Crystal, Symmetry, Method, Bulk elastic modulus [GPa]
Ti4N5, P-4m2, r2SCAN, 126
Ta5S, P4/nmm, r2SCAN+rVV10, 123
Zr4SeS, P4mm, r2SCAN, 100
Tm3Pd2In3, P-62m, r2SCAN, 85
SmCuPb, P63mc, r2SCAN, 75
Co16Si15As, R3, r2SCAN, 241
Mg14FeCrO16, Pmmm, r2SCAN+U, 167
Li12InAl3Sb8, P-4, r2SCAN+rVV10, 36
Ni6Cd2TlSn2, R-3m, r2SCAN, 80
Cs2Mg3Te4, Ibam, r2SCAN+rVV10, 20
GdAcUO6, P21/m, r2SCAN, 152
W7Mn5Zn2Si22, P4/mmm, r2SCAN, 202
CsBaIr4As4, P4/mmm, r2SCAN, 72
Ir2Al9, P21/c, r2SCAN, 124
Co3Ir8Ge4, P4/mmm, r2SCAN, 257
Ni4CuZnSi7, Imma, r2SCAN, 156
CuAlSi2O6, C2/c, r2SCAN, 160
La4NiRu2Si, Pm, r2SCAN+rVV10, 66
(CO2)3(BCl3), P1, r2SCAN+rVV10, 7
Ni5O6, C2/m, r2SCAN+U, 165
Nb3Mo2Si3C, P63/mcm, r2SCAN, 234
CoTaTe4, Pmn21, r2SCAN+rVV10, 37
Mo5TcGe6Si6, Cmm2, r2SCAN, 186
AlTi9N12, C2/m, r2SCAN, 246